IrBiS (Pca2<sub>1</sub>), tin dopant on a bismuth site (Sn<sub>Bi</sub>), 1 in every 8 substituted
functional: r²SCAN
ΔE<sub>sub</sub>: -0.01 eV

Co<sub>2</sub>WSi<sub>3</sub> (P-4m2), molybdenum dopant on a tungsten site (Mo<sub>W</sub>), 1 in every 4 substituted
functional: MACE-MPA-0 (machine-learned potential)
ΔE<sub>sub</sub>: -0.23 eV

GdAgCu<sub>4</sub> (F-43m), gold dopant on a copper site (Au<sub>Cu</sub>), 1 in every 16 substituted
functional: optPBE-vdW
remark: doubtful: it includes the strain energy of another functional's geometry
ΔE<sub>sub</sub>: -0.53 eV

ZrTaC2 (R-3m), Ti substituting for Zr, 1 in 8
functional: r²SCAN+SOC
remark: doubtful: it includes the strain energy of another functional's geometry
ΔE<sub>sub</sub>: 0.29 eV

Hf<sub>2</sub>TiNi (P4/mmm), niobium dopant on a hafnium site (Nb<sub>Hf</sub>), 1 in every 16 substituted
functional: GGA-PBEsol
remark: doubtful: the cells may differ in a second way, such as a distortion that only some of them made, so their differences needn't come from the stated change
ΔE<sub>sub</sub>: 0.35 eV

In<sub>4</sub>N<sub>2</sub>PSb (Amm2), ruthenium dopant on an antimony site (Ru<sub>Sb</sub>), 1 in every 4 substituted
functional: r²SCAN
ΔE<sub>sub</sub>: 0.05 eV

Zn2InPN4 (Pmn21), Hg substituting for In, 1 in 4
functional: MACE-MPA-0 (machine-learned potential)
ΔE<sub>sub</sub>: 2.53 eV

BiIn<sub>3</sub>Se<sub>6</sub> (P2<sub>1</sub>/m), lead dopant on an indium site (Pb<sub>In</sub>) (site 2 of 3), 1 in every 12 substituted
functional: DFT-LDA
remark: doubtful: it includes the strain energy of another functional's geometry
ΔE<sub>sub</sub>: 0.91 eV

La2Ni2GeAs (P-6m2), Sr substituting for La, 1 in 8
functional: HSE
remark: doubtful: it includes the strain energy of another functional's geometry
ΔE<sub>sub</sub>: 1.24 eV

LaPt6Ga4 (P-6m2), Li substituting for Ga (9-fold site), 1 in 12
functional: GGA-PBEsol
ΔE<sub>sub</sub>: 0.44 eV

half-Heusler ZrPdGe, niobium dopant on a zirconium site (Nb<sub>Zr</sub>), 1 in every 8 substituted
functional: DFT-LDA
remark: doubtful: it includes the strain energy of another functional's geometry
ΔE<sub>sub</sub>: 2.01 eV

Li<sub>2</sub>TlBiCl<sub>6</sub> (R-3), zinc dopant on a lithium site (Zn<sub>Li</sub>), 1 in every 6 substituted
functional: SOGGA
remark: doubtful: it includes the strain energy of another functional's geometry
ΔE<sub>sub</sub>: 3.20 eV

Ca<sub>2</sub>Zn<sub>7</sub>In (C222), lithium dopant on a zinc site (Li<sub>Zn</sub>) (site 3 of 5), 1 in every 21 substituted
functional: r²SCAN+D3(BJ)
ΔE<sub>sub</sub>: -0.06 eV

In<sub>8</sub>TeS<sub>2</sub>Se<sub>5</sub> (P3m1), phosphorus dopant on a sulfur site (P<sub>S</sub>) (site 1 of 2), 1 in every 6 substituted
functional: N12
remark: doubtful: it includes the strain energy of another functional's geometry
ΔE<sub>sub</sub>: 1.57 eV

Mo<sub>2</sub>VSnS<sub>8</sub> (P3m1), bismuth dopant on a molybdenum site (Bi<sub>Mo</sub>) (site 1 of 2), 1 in every 6 substituted
functional: r²SCAN
remark: doubtful: it includes the strain energy of another functional's geometry
ΔE<sub>sub</sub>: 4.52 eV

WMo<sub>4</sub>Ge<sub>10</sub> (Fmmm), bismuth dopant on a germanium site (Bi<sub>Ge</sub>) (next to 5 Ge, 2 Mo and 3 W), 1 in every 30 substituted
functional: r²SCAN+SOC
remark: doubtful: it includes the strain energy of another functional's geometry
ΔE<sub>sub</sub>: 2.68 eV

Ba3YSb3 (C2/c), Sr substituting for Ba (4-fold site), 1 in 12
functional: r²SCAN+SOC
remark: doubtful: it includes the strain energy of another functional's geometry
ΔE<sub>sub</sub>: 0.14 eV

SrPtAl<sub>6</sub> (P4/mmm), silver dopant on a platinum site (Ag<sub>Pt</sub>), 1 in every 4 substituted
functional: GGA-PBEsol
ΔE<sub>sub</sub>: 2.51 eV

ZrSnS2Se2 (Cc), Al substituting for Sn, 1 in 4
functional: GGA-PBEsol
ΔE<sub>sub</sub>: -0.67 eV

MgMnAu<sub>2</sub> (P4/mmm), rhenium dopant on a manganese site (Re<sub>Mn</sub>), 1 in every 8 substituted
functional: PET-OMat-S (machine-learned potential)
ΔE<sub>sub</sub>: 2.49 eV

Cu<sub>4</sub>TeSe<sub>5</sub> (Pmmn), arsenic dopant on a selenium site (As<sub>Se</sub>) (next to 4 Cu), 1 in every 20 substituted
functional: WC
remark: doubtful: it includes the strain energy of another functional's geometry
ΔE<sub>sub</sub>: 0.70 eV

ZrPtS<sub>2</sub>Se<sub>2</sub> (P-3m1), bismuth dopant on a selenium site (Bi<sub>Se</sub>), 1 in every 8 substituted
functional: SevenNet-0 (machine-learned potential)
remark: doubtful: it includes the strain energy of another functional's geometry
ΔE<sub>sub</sub>: -0.14 eV

tiemannite (HgSe), bismuth dopant on a mercury site (Bi<sub>Hg</sub>), 1 in every 16 substituted
functional: HSE
remark: doubtful: it includes the strain energy of another functional's geometry
ΔE<sub>sub</sub>: 1.03 eV

M-type GdTaO<sub>4</sub>, lanthanum dopant on a tantalum site (La<sub>Ta</sub>), 1 in every 4 substituted
functional: BEEF-vdW
remark: doubtful: it includes the strain energy of another functional's geometry
ΔE<sub>sub</sub>: 3.71 eV